Task: estimate the HSE06+D3 result for tetragonal CsBe₂Al₂SbTe₄ (P4̄2₁m).
Answer: computed band gap 1.95 eV

Q: What does DFT (PBEsol) give for tetragonal CoNi₂Rh₂IrPt₄ (P4mm)?
A: The ρ_calc is 16.88 g/cm³, the signed distance to the hull of all other phases (positive above) is 3 meV per atom and the D(E_F) is 1.25 per eV per atom.

Q: What does DFT (r2SCAN) give for monoclinic PrAlO₃ (P2₁/c) (no spin)?
A: The ρ_calc is 5.30 g/cm³.

Q: What does r²SCAN+D4 give for trigonal Nb₂S₅ (P321)?
A: The ρ_calc is 2.61 g/cm³ and the signed distance to the hull of all other phases (positive above) is 375 meV per atom.

Q: What does DFT (r2SCAN) give for the (1 0 0) facet of cubic LaAuSn (F4̄3m) (remark: may be polar)?
A: The surface energy per unit area is 1.06 J/m^2.

Experiment gives Bi4Ge3O12 (I-43d) a band gap of 4.1 eV (eulytite, 298 K, approximate value).
Task: estimate the hybrid DFT (HSE06) result for Bi4Ge3O12 (I-43d).
Answer: computed band gap 4.99 eV

Task: estimate the DFT (r2SCAN) result for orthorhombic Ti₃TaN₂ (Cmcm).
Answer: V/N 12.6 Å^3/atom

Q: What does hybrid DFT (HSE06) give for orthorhombic Ba₂CdO₃ (Imm2)?
A: The computed direct band gap is 3.14 eV and the computed E_g (with SOC) is 2.26 eV.

Task: estimate the hybrid DFT (HSE06) result for hexagonal RbTaW₂Se₆ (P6̄2m).
Answer: computed band gap 1.54 eV

Q: What does r²SCAN+rVV10 give for BaYCuTe2Se (Cmcm)?
A: The ρ_calc is 6.02 g/cm³, the signed distance to the hull of all other phases (positive above) is -1 meV per atom and the cohesive energy E_c is 4.68 eV/atom.

Q: What does DFT (r2SCAN) give for the (1 1 1) facet of monoclinic CaGa₄O₇ (C2/c)?
A: The ionization potential is 6.32 eV.

Q: What does DFT (r2SCAN) give for GeSi (P-6m2)?
A: The incompressibility is 84 GPa.